Calculated properties

Crystal  System  Theory  Remark  ¹¹B quadrupolar coupling constant CQ [MHz]  Quadrupolar asymmetry parameter ηQ  net spin within the atom's Voronoi cell [electrons]  s-projected spin magnetization within the atom's PAW sphere [electrons]  net p-electron spin within the atom's projector augmented-wave sphere [electrons]
h-boron nitride  pair made of a N-on-B antisite and a N-on-B antisite, at the measured lattice, charge -1, spin 1/2, about C1 symmetry, nucleus: B with 3 N at 1.43 to 1.44 Å, 2.43 Å from the atom with the most spin  HSE  a lower, rearranged state exists  3.57  0.05  0.011  0.003  0.007